Computed values

* LuCuTe2 (P2/m): HSE computed least direct gap 1.22 eV
* tetragonal CsTlIn2Te4 (I422): HSEsol computed least direct gap 2.30 eV, density 6.40 g/cm³, energy above competing phases 15 meV/atom